{"formula": "Ba2La2Bi2P", "sg": "No. 139", "xc": "r2SCAN+rVV10", "remark": "metallic, and in good metals electrons carry most of the heat", "Pugh ratio (K/G)": 1.97, "P-wave velocity VP [km/s]": 3.32, "shear-wave speed cs [km/s]": 1.83, "average elastic wave velocity vm [km/s]": 2.04, "T_Debye [K]": 178, "minimum lattice contribution to the thermal conductivity [W m⁻¹ K⁻¹]": 0.33}
{"formula": "MgNi2F6", "sg": "No. 162", "xc": "r2SCAN+U shifted to the HSE06 gap", "zero-frequency electronic refractive index": 1.50, "ε∞": 2.26, "refractive index at 589 nm": 1.51, "long-wavelength Δn": 0.024, "birefringence at 589 nm": 0.025, "Abbe value": 81}
{"formula": "Rb5PuO6", "sg": "No. 12", "xc": "r2SCAN+U", "energy above the convex hull [meV atom⁻¹]": 0.0, "ρ [g/cc]": 5.23}
{"formula": "Rh3In2Sn", "sg": "No. 164", "xc": "r2SCAN", "worst-axis ρ0λ [×10⁻¹⁶ Ω m²]": 11.3, "transport spin polarization [%]": 34}